Calculated properties

| compound | symmetry | system | theory | remark | highest phonon wavenumber at q = 0 (without LO–TO splitting) [cm-1] |
|---|---|---|---|---|---|
| orthorhombic Ag2CdGeS2Te2 | Fmm2 | - | HSE06 | without LO-TO splitting | 337 |
| tetragonal HgCu4 | I4/m | - | HSE06 | without LO-TO splitting | 183 |
| cubic Hf2NiAg | Fm-3m | - | PET-OMat-S (machine-learned potential) | without LO-TO splitting | 133 |
| tetragonal Hg3ZnSe4 | I-42m | - | Stillinger-Weber (force field) | without LO-TO splitting | 294 |
| InGaB2N4 | Amm2 | +2.4% uniaxial strain along [010] | r²SCAN | without LO-TO splitting | 934 |
| hexagonal AgPdH3 | P63/mmc | - | LDA | without LO-TO splitting | 1423 |
| MoPt2-type VPt2 | Immm | -2.25% biaxial strain in the (010) plane, other dimensions held | r²SCAN | without LO-TO splitting | 255 |
| tetragonal NbNi2Si3 | P-4m2 | - | PBEsol | without LO-TO splitting | 370 |
| cubic Zr2RuPd | Fm-3m | - | HSE06 | without LO-TO splitting | 195 |
| CuIn | P63/mmc | -3% uniaxial strain along [1-100] | PBEsol | doubtful: the k-mesh, or the interpolation on it, may be too coarse; without LO-TO splitting | 242 |
| RbNaPH | P3m1 | - | PBEsol | without LO-TO splitting | 2133 |
| rhombohedral Hg3Zn2Se5 | R3m | - | optPBE-vdW | without LO-TO splitting | 208 |
| tetragonal BaAg2SiSe4 | I-42m | +1% biaxial strain in the (001) plane | HSE06 | without LO-TO splitting | 415 |
| monoclinic cobalt(II) pyroarsenate | C2/m | at 15 GPa | PET-OMat-S (machine-learned potential) | without LO-TO splitting | 1020 |
| cubic LiScNiSi | F-43m | +2.4% biaxial strain in the (001) plane | Hartree-Fock | without LO-TO splitting | 423 |
| AuBiW2O8 | P-1 | - | PBEsol | without LO-TO splitting | 893 |
| monoclinic Sr2H4SeS3 | Cm | -3% uniaxial strain along [001], other dimensions held | PET-OMat-S+D3(BJ) (machine-learned potential) | without LO-TO splitting | 2615 |
| Be3Mg5S6Se2 | P3m1 | - | PBEsol | without LO-TO splitting | 617 |
| Au4SnSiBi4 | Pm | - | r²SCAN | without LO-TO splitting | 310 |
| B20 RuGe | P213 | +0.5% uniaxial strain along [110] | PBEsol | without LO-TO splitting | 301 |
| rhombohedral Li2CdSnBr6 | R3 | -1.5% biaxial strain in the (10-10) plane | HSE06 | without LO-TO splitting | 230 |
| CsZn4BiAs2 | P4/mmm | - | HISS | without LO-TO splitting | 224 |
| cubic Co7Al | Fm-3m | - | HSE06 | without LO-TO splitting | 345 |
| rhombohedral Y2Ge | R-3m | - | r²SCAN | without LO-TO splitting | 180 |
| monoclinic BaGeP2S8 | C2/m | - | MACE-MPA-0 (machine-learned potential) | without LO-TO splitting | 504 |
| Cs2Li3At5 | C2/m | +3.6% biaxial strain in the (100) plane, other dimensions held | PET-MAD-S 1.6 (machine-learned potential) | doubtful: it relaxed to a cell whose proportions differ from the given one's by over 8%; without LO-TO splitting | 275 |
| V4Ga2CN | P-3m1 | - | PET-MAD-S 1.6 (machine-learned potential) | without LO-TO splitting | 711 |
| double perovskite Sr2AlTaO6 | Fm-3m | - | HSE06 | without LO-TO splitting | 879 |
| cubic LiCu3TiTe4 | P-43m | - | WC | without LO-TO splitting | 345 |
| trigonal Sc2InY3N6 | P-3m1 | - | PBEsol | without LO-TO splitting | 586 |
| tetragonal CsKTe | P4/nmm | - | PBEsol | without LO-TO splitting | 134 |
| orthorhombic In2Al3As3P2 | Imm2 | - | PBEsol | without LO-TO splitting | 409 |